DFT results

TlBiHgF₆ (space group P-31c) by DFT (r2SCAN) => field gradient Vzz (F) 5.92 ×10²¹ V/m², field gradient's asymmetry (F) 0.97
Mg₃Sn₅ (space group Cmmm) by DFT (r2SCAN) => volume 24.6 Å³/atom
Ga₂ThBr₆ (space group Pnnm) by r²SCAN+rVV10 => electrons per atom (filled shells, Ga 4s) 1.9, band centre from the valence band top (filled shells, Ga 4s) -3.18 eV, electrons per atom (filled shells, Ga 4p) 0.9, electrons per atom (filled shells, Th 6d) 2.1, electrons per atom (filled shells, Th 5f) 0.6, band centre from the valence band top (filled shells, Th 5f) -2.16 eV
MgTiRuRh (space group F-43m) by DFT (r2SCAN) => colour CIELAB (L*) 76, colour CIELAB (a*) -3, colour CIELAB (b*) -3, colour CIELAB (C*) 4
C₁₂H₁₂CrO₆ (space group R3c) by r²SCAN+rVV10 => field gradient Vzz (Cr) 5.05 ×10²¹ V/m², field gradient's asymmetry (Cr) 0.00, quadrupole coupling size (Cr) 18.3 MHz, highest NQR line (Cr) 9.16 MHz
BaSrAuGe₂Si (space group Fmmm) by DFT (r2SCAN) => shear modulus 41.9 GPa, Young's modulus 102 GPa, Poisson ratio 0.21, density 6.35 g/cm³, hydrostatic bulk modulus 57.8 GPa, universal anisotropy index 0.42
CrIrBe₄ (space group F-43m) by DFT (r2SCAN) => electrons per atom (filled shells, Cr 3d) 4.9, band centre from the Fermi level (filled shells, Cr 3d) -2.40 eV, electrons per atom (filled shells, Ir 5d) 7.8, band centre from the Fermi level (filled shells, Ir 5d) -3.76 eV
LaNiAu (space group P21/c) by DFT (r2SCAN) => field gradient Vzz (La) -6.69 ×10²¹ V/m², field gradient's asymmetry (La) 0.27, quadrupole coupling size (La) 33.3 MHz, highest NQR line (La) 7.08 MHz, field gradient Vzz (Ni) 5.77 ×10²¹ V/m², field gradient's asymmetry (Ni) 0.49
MoPt₅ (space group Cmmm) by DFT (r2SCAN) => volume 15.3 Å³/atom
Na3LiPt2O6 (space group C2/m) by DFT (r2SCAN) => cohesive energy with spin-orbit coupling 4.09 eV/atom
rosiaite-type CaSb₂O₆ by r²SCAN shifted to the HSE06 gap => onset of direct absorption at 1 per μm 5.13 eV, theoretical onset above band gap 0.34 eV, onset of direct absorption at 10 per μm 5.82 eV, direct absorption at 589 nm 0.00 per μm, efficiency of an ideal solar cell 0.5 μm thick by direct absorption 0.0 %
Cs₂YPuS₄ (space group P2/m) by r²SCAN+rVV10 shifted to the HSE06 gap => theoretical onset above band gap 0.20 eV, onset of direct absorption at 10 per μm 4.00 eV, direct absorption at 589 nm 1.4 per μm, efficiency of an ideal solar cell 0.5 μm thick by direct absorption 19.3 %
Sr₃Ag₂Ga₄ (space group C2/m) by DFT (r2SCAN) => elastic constant (C44) 33.2 GPa, elastic constant (C55) 15.1 GPa, elastic constant (C66) 30.8 GPa, elastic constant (C15) -15.5 GPa, elastic constant (C25) 0.7 GPa, elastic constant (C35) -18.8 GPa
MnSnSe₃ (space group P2₁/m) by r²SCAN+rVV10 => field gradient Vzz (Mn) -0.94 ×10²¹ V/m², field gradient's asymmetry (Mn) 0.36, quadrupole coupling size (Mn) 7.52 MHz, highest NQR line (Mn) 2.20 MHz, field gradient Vzz (Sn) -3.58 ×10²¹ V/m², field gradient's asymmetry (Sn) 0.89
Hf₂Zr₂Ni₂In₅ (space group P2/m) by DFT (r2SCAN) => permittivity at 633 nm (ε1) 2.8, permittivity at 633 nm (ε2) 22
Y₂RhIrGa (space group Imm2) by DFT (r2SCAN) => absorption of a small sphere in water (400 to 700 nm) 15 μm²/μm³, absorption of a small sphere in water (700 to 1350 nm) 5.9 μm²/μm³
La₂Ag₂Al₃ (space group Cmcm) by DFT (r2SCAN) => electrons per atom (filled shells, La 5d) 2.2, band centre from the Fermi level (filled shells, La 5d) -1.74 eV, electrons per atom (filled shells, La 4f) 0.1, band centre from the Fermi level (filled shells, La 4f) -1.35 eV, electrons per atom (filled shells, Ag 4d) 9.7, band centre from the Fermi level (filled shells, Ag 4d) -5.06 eV
MgCoIr (space group Imma) by DFT (r2SCAN) => interband ε2 (3 eV) 12, interband ε2 (5 eV) 6.5
Tl₂PbPo₂ (space group R-3m) by r²SCAN+rVV10 => distance to the next valence band 0.60 eV
Cs2NaGaCl6 (space group P-3m1) by r²SCAN+rVV10 => energy above hull 21 meV/atom, cohesive energy 3.34 eV/atom, density 3.36 g/cm³
Sr₂Pd₃BiSb₄ (space group P-4m2) by r²SCAN+rVV10 => absorption of a small sphere in water (400 to 700 nm) 16 μm²/μm³, absorption of a small sphere in water (700 to 1350 nm) 7.4 μm²/μm³
Hf₄N₃ (space group I4/mmm) by DFT (r2SCAN) => absorption of a small sphere in water (400 to 700 nm) 20 μm²/μm³, absorption of a small sphere in water (700 to 1350 nm) 5.7 μm²/μm³
BiCuSe₂ (space group Pnma) by r²SCAN+rVV10 => gap slope with pressure -23.1 meV/GPa, theoretical gap slope with log volume 1.19 eV, hydrostatic bulk modulus 51.3 GPa
Sr2Fe(CO3)F5 (space group P21/c) by r²SCAN+U => energy above hull 0.0 meV/atom, density 3.98 g/cm³
K₄Pb₃O₈ (space group R-3m) by r²SCAN shifted to the HSE06 gap => theoretical onset above band gap 0.05 eV, onset of direct absorption at 10 per μm 3.30 eV, direct absorption at 589 nm 1.8 per μm, efficiency of an ideal solar cell 0.5 μm thick by direct absorption 21.4 %
AgAsOF₄ (space group P2₁/c) by DFT (r2SCAN) => electron density of states mass 0.50 m_e, effective density of conduction states at 300 K 9e+18 per cm³, distance to the next conduction band 0.85 eV, hole mass 9.7 m_e, hole density of states mass 12 m_e, effective density of valence states at 300 K 1e+21 per cm³
MnCu5Ge2 (space group P4/mmm) by DFT (r2SCAN) => net moment 0.00 μB/atom
FeNiRhPd (space group Pmmm) by DFT (r2SCAN) => site moments (Fe) 3.40 μB, site moments (Ni) 0.98 μB, site moments (Rh) 0.89 μB, site moments (Pd) 0.39 μB
Ti12SnSb3 (space group Pmmm) by DFT (r2SCAN) => electrons per atom (filled shells, Ti 3d) 3.0, band centre from the Fermi level (filled shells, Ti 3d) -1.32 eV, electrons per atom (filled shells, Sn 5s) 1.3, band centre from the Fermi level (filled shells, Sn 5s) -8.42 eV, electrons per atom (filled shells, Sn 5p) 3.4, band centre from the Fermi level (filled shells, Sn 5p) -3.06 eV
Ba2CuWO6 (space group I4/mmm) by DFT (r2SCAN) => bulk modulus 129 GPa
YPtSi₃ (space group I4mm) by DFT (r2SCAN) => states at the Fermi level per eV per atom of its element (Y 4d) 0.35, states at the Fermi level per eV per atom of its element (Pt 5d) 0.14, states at the Fermi level per eV per atom of its element (Si 3p) 0.21
Zr4Ti2C3Sb3 (space group C2/c) by DFT (r2SCAN) => band centre from the Fermi level (filled shells, Sb 5s) -9.97 eV, electrons per atom (filled shells, Sb 5p) 3.5, band centre from the Fermi level (filled shells, Sb 5p) -3.54 eV